Calculated properties

According to r²SCAN, a free-standing 0.73 nm thick (100) film of RuSi (space group Pm-3m) (5 atomic layers, both faces Si-terminated, 300 K, current along [010]) (remark: not checked against measurements; magnetic here, unlike the bulk, perhaps spuriously) has a ballistic conductance per width (Fermi level shifted by -0.2 eV) of 5.30 G₀/nm, a ballistic conductance per width (Fermi level shifted by -0.1 eV) of 5.61 G₀/nm, a ballistic conductance per width (Fermi level shifted by +0.1 eV) of 5.93 G₀/nm and a ballistic conductance per width (Fermi level shifted by +0.2 eV) of 6.31 G₀/nm.
According to optB88-vdW//rev-vdW-DF2, AlCl2F adsorbed on Al-terminated Al3Ti(110) (remark: the same calculation in rev-vdW-DF2 missed its lab check on binding energies) has a harmonic free energy of adsorption at 10 Pa (200 °C) of -0.83 eV, a harmonic free energy of adsorption at 10 Pa (300 °C) of -0.57 eV and a harmonic free energy of adsorption at 10 Pa (400 °C) of -0.31 eV.
At the PBE0-D3(BJ)//ωB97X-D3(BJ) level, gaseous RuI4 (name: ruthenium tetraiodide) (remark: not checked against measurements; a ground state's spin is unsure; probably a little low, as the bonds to iodine come out too short) shows an anion vertical detachment energy of 4.02 eV.
According to r²SCAN, the Ti_In defect in monoclinic Al7 In1 N8 (space group Cm, no. 8) (chemically ordered alloy) has a distance from the Ti atom to its nearest neighbour, N (charge +1) of 1.93 Å and a displacement of the Ti atom from the lattice site (charge +1) of 0.03 Å.
According to r2SCAN+rVV10, a freestanding (101)-oriented HfO2 thin film 12 cation layers thick, cut from the ferroelectric orthorhombic Pca2_1 phase (c as polar axis, positive polar surface functionalized with OH⁻ and negative one with H⁺, areal density 1 per 36 Å² each) (remark: not checked against measurements) has a mean bond length of O bound to 2 cations (at the polarization's negative face) of 1.97 Å, a mean Bader charge of O bound to 2 cations (at the polarization's negative face) of -1.25 e, a mean bond length of O bound to 3 cations (at the polarization's negative face) of 2.14 Å, a mean Bader charge of O bound to 3 cations (at the polarization's negative face) of -1.32 e, a mean bond length of OH bound to 2 cations (at the polarization's negative face) of 2.22 Å and a mean Bader charge of OH bound to 2 cations (at the polarization's negative face) of -0.70 e.
According to CCSD(T)//ωB97X-D3(BJ), the gas-phase ion-pair formation e⁻ + ZnMe(NCO) → ZnMe⁺ + NCO⁻ + e⁻ (remark: not checked against measurements) has a thermochemical threshold energy at 0 K of 8.43 eV.
According to r2SCAN+rVV10, a single Mo adatom on Cu(111) with Au in a quarter of its top layer (remark: the added element's arrangement is assumed) has an energy change on exchange with a surface atom of -0.164 eV.
According to r2SCAN molecular dynamics, one impact of a neutral 6.8 eV Xe atom on bare Pt(111) (incident at 45° from the normal, on a line that passes 1.31 Å from Pt at the top and 1.61 Å from Pt at the top, slab at 0 K, depths below the host's highest atom, negative above it) (remark: one trajectory, not a mean) has a gain in potential energy (at 1.3 fs) of -0.07 eV, a gain in potential energy (at 24 fs) of -0.11 eV, a gain in potential energy (at 44.4 fs) of -0.12 eV, a gain in potential energy (at 64.8 fs) of 0.02 eV, a gain in potential energy (at 85.7 fs) of 0.65 eV and a gain in potential energy (at 108.4 fs) of 1.82 eV.